Calculated properties

Calculations on the gas-phase reaction Hf(NMe2)3(OMe) → Hf(NMe2)2(OMe) + NMe2 with ωB97M-V//PBE0-D3(BJ) (remark: not checked against measurements) yield a bond dissociation enthalpy, ΔH_298 of 389.3 kJ mol⁻¹, a Gibbs free energy of reaction at 298 K and 1 bar of 330 kJ mol⁻¹, a Gibbs free energy of reaction at 500 K and 1 bar of 289 kJ mol⁻¹ and a Gibbs free energy of reaction at 700 K and 1 bar of 248 kJ mol⁻¹.
With CCSD(T)//PBE0-D3(BJ), we obtain for the gas-phase reaction CI → C + I a bond dissociation enthalpy, ΔH_298 of 262.0 kJ mol⁻¹.
With PBE0-D3(BJ), we obtain for the gas-phase reaction LaFCl2 → LaCl2 + F (remark: not checked against measurements) a bond dissociation enthalpy, ΔH_298 of 649.5 kJ mol⁻¹ and a ΔS of reaction at T = 298 K and p = 1 bar of 120 J/(mol K).
With ωB97M(2)//PBE0-D3(BJ), we obtain for the gas-phase reaction AlCl3(CO) → AlCl3 + CO (remark: this method missed its lab check) a bond dissociation enthalpy, ΔH_298 of 48.1 kJ mol⁻¹.
With r2SCAN-D4//PBE0-D3(BJ), we obtain for the gas-phase reaction SiH3(OSiH3) → SiH2(OSiH3) + H a bond dissociation enthalpy, ΔH_298 of 369.6 kJ mol⁻¹.
Calculations on the gas-phase reaction MoCl3 → MoCl2 + Cl with PBE0-D3(BJ) yield a bond dissociation enthalpy, ΔH_298 of 385.0 kJ mol⁻¹ and a ΔS of reaction at T = 298 K and p = 1 bar of 135 J/(mol K).
Calculations on the gas-phase reaction Ir(allyl)(chd) → Ir(allyl) + chd (chd: 1,3-cyclohexadiene) with ωB97M-V//PBE0-D3(BJ) (remark: not checked against measurements) yield a bond dissociation enthalpy, ΔH_298 of 317.8 kJ mol⁻¹, a Gibbs free energy of reaction at 298 K and 1 bar of 262 kJ mol⁻¹, a Gibbs free energy of reaction at 500 K and 1 bar of 223 kJ mol⁻¹ and a Gibbs free energy of reaction at 700 K and 1 bar of 184 kJ mol⁻¹.
With ωB97M-V//PBE0-D3(BJ), we obtain for the gas-phase reaction SiBr(NMe2)3 → Si(NMe2)3 + Br a bond dissociation enthalpy, ΔH_298 of 426.4 kJ mol⁻¹, a Gibbs free energy of reaction at 298 K and 1 bar of 385 kJ mol⁻¹, a Gibbs free energy of reaction at 500 K and 1 bar of 357 kJ mol⁻¹ and a Gibbs free energy of reaction at 700 K and 1 bar of 328 kJ mol⁻¹.
Calculations on the gas-phase reaction Ge(dmap)2 → Ge(dmap) + dmap (dmap: 1-dimethylamino-2-propoxo) with r2SCAN-D4//PBE0-D3(BJ) (remark: not checked against measurements) yield a bond dissociation enthalpy, ΔH_298 of 361.5 kJ mol⁻¹.
With r2SCAN-D4//PBE0-D3(BJ), we obtain for the gas-phase reaction Si(NMe2)3(NSi2H6) → Si(NMe2)3 + NSi2H6 (NSi2H6: disilylamido) (remark: not checked against measurements) a bond dissociation enthalpy, ΔH_298 of 462.1 kJ mol⁻¹.
With r2SCAN-D4//PBE0-D3(BJ), we obtain for the gas-phase reaction Ta(NEt)F3 → Ta(NEt)F2 + F a bond dissociation enthalpy, ΔH_298 of 625.6 kJ mol⁻¹.
With r2SCAN-D4//PBE0-D3(BJ), we obtain for the gas-phase reaction Pd(dmamp)2 → Pd(dmamp) + dmamp (dmamp: 1-dimethylamino-2-methyl-2-propoxo) (remark: not checked against measurements) a bond dissociation enthalpy, ΔH_298 of 394.7 kJ mol⁻¹.
Calculations on the gas-phase reaction Zr(GeH3)Cl3 → ZrCl3 + GeH3 with ωB97M(2)//PBE0-D3(BJ) (remark: not checked against measurements) yield a bond dissociation enthalpy, ΔH_298 of 225.8 kJ mol⁻¹.
Calculations on the gas-phase reaction Ca(NMe2)2 → Ca(NMe2) + NMe2 with PBE0-D3(BJ) (remark: not checked against measurements) yield a bond dissociation enthalpy, ΔH_298 of 246.5 kJ mol⁻¹ and a ΔS of reaction at T = 298 K and p = 1 bar of 172 J/(mol K).
With r2SCAN-D4//PBE0-D3(BJ), we obtain for the gas-phase reaction Mg(acac)2(NCMe) → Mg(acac)2 + MeCN (NCMe: acetonitrile, acac: acetylacetonato) (remark: not checked against measurements) a bond dissociation enthalpy, ΔH_298 of 29.9 kJ mol⁻¹.
Calculations on the gas-phase reaction W(NtBu)2H2 → W(NtBu)2H + H with r2SCAN-D4//PBE0-D3(BJ) (remark: not checked against measurements) yield a bond dissociation enthalpy, ΔH_298 of 334.4 kJ mol⁻¹.